Simulation summary

dipalladium silicide (P-62m, hexagonal), solute Be atoms, chemical-potential range limited by precipitation of the pure elements or by vacancies forming spontaneously, without other compounds as competing phases | PBEsol on r²SCAN geometries (remark: the same calculation in r2SCAN missed its lab check; this route is in doubt) | equilibrium activation energy of diffusion by Pd vacancies, from its most stable site (Pd-rich): 5.10 eV | equilibrium activation energy of diffusion by Pd vacancies, from its most stable site (Si-rich): 1.56 eV
m-zirconium(IV) oxide, Cl substitutional on O neighboring an Y substitutional on Zr, charge +1, spin 1/2, on the O site with 3 Zr at a mean 2.09 Å, about C1 symmetry, nucleus: Zr with 7 O at 2.04 to 2.28 Å, 2.21 Å from the atom with the most spin | r²SCAN on HSE06 geometries (remark: this charge is never the stable one) | quadrupole coupling eQVzz/h of ⁹¹Zr: 21.1 MHz | net spin on the atom (in its Voronoi cell): -0.013 electrons
hydroxylated α-Al2O3(0001) surface (15.3 bridging OH nm⁻²), reaction Ni(CO)4 → Ni(CO)3* + CO (neutral ligand's displacement), 1.37 nm² surface cell | ωB97M-V//r²SCAN+rVV10 (remark: not checked against measurements) | activation barrier (from the adsorbed state): 0.91 eV | transition-state energy (relative to the separated reactants): 0.41 eV | reverse barrier (from the adsorbed products): 0.31 eV | overall barrier (largest rise from any state to a later one, desorption included): 0.91 eV
formation of V(N(CH3)2)Cl3 and SiH3Cl from VCl4 and SiH3N(CH3)2 by gas-phase ligand exchange | ωB97M-V//ωB97X-D3(BJ) (remark: not checked against measurements) | activation enthalpy at 298 K (from separated reactants, doublet path): 18.9 kJ/mol
gaseous Hf(NH2)2(NMe2)2, name: diamidobis(dimethylamido)hafnium | G0W0@ωB97X-D3(BJ)//ωB97X-D3(BJ) (remark: not checked against measurements) | binding energy of occupied level 1 (counted from the highest, with levels of like energy grouped): 8.1 eV | binding energy of occupied level 2 (counted from the highest, with levels of like energy grouped): 8.3 eV | binding energy of occupied level 3 (counted from the highest, with levels of like energy grouped): 8.9 eV | binding energy of occupied level 4 (counted from the highest, with levels of like energy grouped): 9.4 eV | binding energy of occupied level 5 (counted from the highest, with levels of like energy grouped): 11.0 eV | binding energy of occupied level 6 (counted from the highest, with levels of like energy grouped): 12.2 eV
the reaction CH3C(CH3)CH3* → CH3C(CH2)CH3* + H* on Si-terminated tetragonal WSi2(112) precovered with 7.2 N per nm², 1.24 nm² cell | rev-vdW-DF2 (remark: the surface itself rearranges) | C-H distance in the transition state (breaking bond): 1.88 Å | magnitude of the transition state's imaginary frequency (rigid slab): 230 cm-1 | net Bader charge on the adsorbate in the transition state: -0.49 e | zero-point correction to the forward barrier: -0.13 eV
anatase titanium(IV) oxide, Ti-site vacancy, total magnetic moment 1 μB for q = -1 and 0 μB for q = -2, metastable configuration at q = -2 | r²SCAN (remark: one charge is never the lowest (negative U); the host also self-traps holes; such energies were too low in their lab check) | vertical emission energy if radiative (hole capture at charge -2): 0.26 eV
aqueous oxidation of the Si-H bond of Si(OSiH3)2(SiH3)-H (a cluster model of silicon's native oxide) by peracetic acid with HF, multi-step oxidation pathway, 3 extra explicit waters, 1 mol L⁻¹ pre-associated etchant | r²SCAN-D4/SMD//B3LYP-D4 (remark: this method missed its lab check) | Gibbs energy barrier at 25 °C (largest rise from the reactants or any minimum reached first): 57.9 kJ/mol | log10 of the Eyring rate per bond in s⁻¹ (25 °C, 1 mol/L of preassociated etchant): 2.7
BAs (F-43m) with 6.25% of the B atoms replaced by C (2.3×10²¹ cm⁻³), without spin-orbit coupling, periodic arrangement of neutral dopant atoms, undoped bulk r2SCAN cell dimensions | HSE06 on r²SCAN geometries (remark: this method missed its lab check) | optical effective mass (undoped host with as many electrons in rigid bands): 0.392 m_e | unscreened plasma energy (undoped host with as many electrons in rigid bands): 2.83 eV
adsorbate-free rutile-type GeO2(110), ordered monolayer of the thiol C18H38S (R-SH → RS* + H*, R = octadecyl, H* on a surface anion), grafting density 2.8 molecules/nm², 1 per simulation cell | BEEF-vdW on rev-vdW-DF2 geometries (remark: this kind of calculation missed its lab check; sensitive to the slab's thickness; such changes were mostly too negative) | change in work function on coating (the step in the vacuum level, with no band bending): -1.71 eV
interstitial Mg in amorphous Y2O3, Fermi energy at midgap | DD-PBE0 on r²SCAN geometries (remark: not checked against measurements; a learned potential made the glass) | most stable charge state: 2 e
A-lanthanum sesquioxide, Sc substitutional on La, charge +1, spin 1/2, about Cs symmetry, nucleus: La with 7 O at 2.34 to 2.80 Å, 2.8 Å from the atom with the most spin, mean of 2 alike | r²SCAN on HSE06 geometries (remark: the isotropic part lacks core polarization) | isotropic ¹³⁹La hyperfine coupling a: -12.9 MHz | axial ¹³⁹La hyperfine coupling b (A∥ = a + 2b): -1.08 MHz
the reaction SiCl2I* → SiCl2* + I* on Si-terminated HfSi(210) (axes b < c < a) | RPBE//rev-vdW-DF2 | activation barrier from the adsorbed reactant: 0.07 eV
an extra Ir atom in densified amorphous SiO2, charge 0, mean over cells' lowest sites | r²SCAN (remark: not checked against measurements; the glass is a bond-switching model) | solution energy (against bulk Ir): 4.77 eV | solution energy (against a free Ir atom): -2.34 eV
gaseous BMe(NH3), name: ammine(methyl)boron | binary-encounter-Bethe (BEB) theory on G0W0 levels//ωB97X-D3(BJ) (remark: not checked against measurements) | electron-impact ionization rate coefficient (Maxwellian electrons, kT = 2 eV): 1.8e-15 m³/s | electron-impact ionization rate coefficient (Maxwellian electrons, kT = 3 eV): 7.4e-15 m³/s | electron-impact ionization rate coefficient (Maxwellian electrons, kT = 5 eV): 2.7e-14 m³/s | electron-impact ionization rate coefficient (Maxwellian electrons, kT = 10 eV): 9.4e-14 m³/s
Si3H8 on the PF3-modified CoSi2(111) slab (silicon termination, initial PF3 surface density 1.8 per nm²), surface cell area 1.12 nm² | rev-vdW-DF2 | longest Si-H bond length within the adsorbate: 1.50 Å | Si-Si bond length within the adsorbate: 2.35 Å
Cl-covered diamond(100) at 11.9 Cl atoms/nm², starting from the clean (2×1) symmetric-dimer surface, reaction 1/2 Cl2(g) → Cl(surface), 1.01 nm² surface cell | r²SCAN+rVV10 (remark: this method missed its lab check on metals; r2SCAN+rVV10's magnetism here may be an artefact) | mean reaction energy (from zero up to this coverage): -1.48 eV | mean reaction energy (from 7.9 per nm² up to this coverage): -0.08 eV
H/Si0.5Ge0.5(100)-p(2×2) (buckled dimers) at 9.8 H nm⁻², from the clean surface, reaction H(g) → H(surface), 1.23 nm² surface cell | r²SCAN+rVV10 (remark: this method missed its lab check on metals; a rebuilt layer, which a real surface needn't reach; one random arrangement of the alloy) | mean reaction energy (from zero up to this coverage): -2.93 eV
NH2- and NH-covered beta-phase Si3N4(0001) (6.0 and 6.0 per nm², respectively), O atom (in C4FeO4; bonded to C; one of 4 alike) of the adsorbed product of the step Fe(CO)5 → Fe(CO)4* + CO, areal coverage of 0.67 per square nanometer | r²SCAN ΔSCF on r²SCAN+rVV10 geometries (remark: not checked against measurements; the product may have lower forms; less sure, as electrons probably drifted into a level that the hole pulls down) | core-level O 1s binding-energy shift (relative to O bonded to C in gaseous Fe(CO)5, a mean over 5 such atoms): -3.00 eV | final-state (screening) part of the O 1s shift (relative to O bonded to C in gaseous Fe(CO)5, a mean over 5 such atoms): -1.18 eV
alpha-gallium mononitride, Ge substitutional on Ga neighboring a Ga-site vacancy, net magnetization 3 μB (q = +1), 2 μB (q = 0) | HISS (remark: the spin is unsure; such values missed their lab check) | emission width at 0 K (electron capture at charge +1): 0.43 eV | emission width at 0 K (hole capture at charge 0): 0.43 eV
an O vacancy near the interface of SiO2 on the polar faces of GaN, 6.1 Å into the amorphous SiO2 from interface 1, the Ga face, (0001), of GaN against SiO2, total charge 0, reaction: Si-Si + a free H atom → Si• + H-Si, or a bridge of H | LC-ωPBE (remark: one path at one site in one model; not checked against measurements) | energy of the transition state relative to the neutral site alone and a free H atom: 0.09 eV | energy of the final state relative to the neutral site alone and a free H atom: -2.04 eV
GaN, layered hexagonal, buckling suppressed by constraint, cation-site dopants Mg (8.33%) and Hf (8.33%), film constrained in plane to the (0001) net of the wurtzite phase, equibiaxial strain 0%, alloy modeled by one Ga40Mg4Hf4N48 SQS | HSE06 on r²SCAN+rVV10 geometries (remark: not checked against measurements) | energy relative to the wurtzite film: 443.1 meV per formula unit
the reaction N2H4* → 2 NH2* on Ir(211) precovered with 1.6 (Cp) per nm², 1.82 nm² cell | harmonic transition-state theory on r²SCAN+rVV10//rev-vdW-DF2 (remark: the same calculation in rev-vdW-DF2 missed its lab check on clean surfaces' barriers; any barrier to entering the layer is left out) | log10 of the reaction probability per collision from the gas (300 °C, if the layer doesn't block it): 0.0
clean (110) surface of tungsten, C atom (in C5H13O2Si; bonded to 3 H and O; one of 2 alike) of reacted Si(nPr)(OMe)3 (split into C5H13O2Si (on W) and CH3O (on W)), areal coverage of 0.67 per square nanometer | r²SCAN ΔSCF on r²SCAN+rVV10 geometries (remark: its lab check passed, but had no case like this; other products may be lower) | core-level C 1s binding energy (from the Fermi level, calibrated to one measured line): 286.36 eV